DFT results

r2SCAN+rVV10 predicts that the (111) surface of inverse perovskite Sc3InN has an E_vac − E_F of 4.3 eV.